Calculated properties

[HISS] Cs3RbAu2HCl (Pm, #6): K0 = 10 GPa
[DFT (r2SCAN)] CsCo2P2 (I4/mmm), -0.8% uniaxial strain along [001]: avg. transverse strain εT = 0.134 %
[DFT-PBEsol] calcium yttrium tin nitride CaY2SnN (P4/mmm, #123): ab-plane ρ × λ = 21.43 10⁻¹⁶ Ω m², bulk resistivity × MFP, c direction = 24.36 10⁻¹⁶ Ω m², Hill-averaged Poisson ratio = 0.202, polycrystalline longitudinal elastic wave velocity vl = 5.598 km s⁻¹, transverse sound velocity vt of the polycrystalline aggregate = 3.422 km s⁻¹, Debye temperature derived from elastic moduli = 404.1 K
[DFT-PBEsol] strontium zirconium oxide (R-3, #148) (remark: doubtful: two programs disagree under PBEsol): c-axis lattice thermal conductivity at 300 K = 5.810 W/mK [experiment: SrZrO3 (Pnma): thermal conductivity 0.0226 W/(cm K) (ceramic, 298.2 K, 88% dense)]
[DFT (r2SCAN)] intermetallic Pt2CoAl3 (P4/mmm, #123), uniaxial [110] strain of +1.5% (remark: without LO-TO splitting): top zone-centre optical mode = 354 cm-1
[PET-OMat-S (machine-learned potential)] intermetallic HfTa3Nb4 (P4/mmm, #123): elastic constant C44 = 10.88 GPa, Hill-averaged Poisson ratio = 0.449, polycrystalline longitudinal elastic wave velocity vl = 3.853 km s⁻¹, transverse sound velocity vt of the polycrystalline aggregate = 1.169 km s⁻¹, Debye temperature derived from elastic moduli = 149.4 K
[optB86b-vdW] V8Rh (I4/mmm) (remark: doubtful: it includes the strain energy of another functional's geometry): heat of formation = -0.17 eV per atom
[MS2] copper(II) hexafluorotitanate (Fm-3m, #225): DOS near EF (about ±0.2 eV) = 0.471 states/eV per atom, spin polarization around the Fermi energy = -100 %, largest on-site spin moment = 0.834 μB